formula  case  theory  remark  ⁶⁷Zn quadrupole coupling C_Q (eQV_zz/h) [MHz]
low-density amorphous InGaZnO$_4$ (4.75 g/cm³)  Zn atom (bonded to 4 O; 2.89 Å from the defect) at interstitial H (charge -1; as a hydroxyl; nearest metals Ga at 2.5 Å, Zn at 2.5 Å, Ga at 2.9 Å, Zn at 2.9 Å and Zn at 3.2 Å)  LAK on r2SCAN geometries  such values missed their lab check; a learned potential made the glass; metals trap two of the electrons, and in HSE06 such forms are almost never as stable as charge +1; includes a lasting rearrangement of the glass  21.5